DFT results

Pr₃Nb₂N₆ in I4/mmm was studied in r2SCAN, where its bulk modulus K equals 171 GPa.